First-principles data

| compound | system | theory | mean nearest-neighbour distance [Å] | vertical height h between the lowest and highest atoms [Å] | minimum first-shell distance around Ti [Å] | longest Ti–X distance (X = first-shell neighbor) [Å] |
|---|---|---|---|---|---|---|
| Sn₂TiSe₆ | freestanding sheet, in-plane strain: +4%, biaxial | DFT (r2SCAN) | 2.676 | 3.064 | 2.627 | 2.649 |